| formula | symmetry | system | functional | remark | result |
|---|---|---|---|---|---|
| tetragonal Al3As2N | I-4m2 | -1.5% uniaxial strain parallel to [110] | r2SCAN | - | E(ε) − E(0) 1.576 meV/atom; uniaxial stress σ (positive in tension) -1.862 GPa |
| orthorhombic Al2Ga2N3P | Cmm2 | - | r2SCAN | doubtful | directional harmonic mean hole mass ⟨1/mh*⟩⁻¹ 0.388 m₀ |
| Pd7Zn | Fm-3m | - | HSE06 | - | ΔHf -0.24 eV per atom |
| trigonal ordered In0.5Ga0.5Te | P3m1 | (0001) in-plane biaxial strain of -2.4% | r²SCAN+D3(BJ) | - | out-of-plane strain normal to (0001) 1.594 % |
| orthorhombic I2O4Pb3Te | Amm2 | - | HSE06 | - | ΔHf -1.06 eV per atom |
| rhombohedral CdGaPSe | R3m | - | GAM | - | Debye characteristic temperature from elastic data 279.4 K |
| tetragonal AsGa2InP2 | I-4m2 | pressurized to 1 GPa | HSE06 | - | calculated band gap 1.68 eV |
| rhombohedral MgSeTe4Zn4 | R3m | pressurized to 2 GPa | PET-MAD-S 1.6 (machine-learned potential) | - | mean atomic volume 27.2 A^3/atom |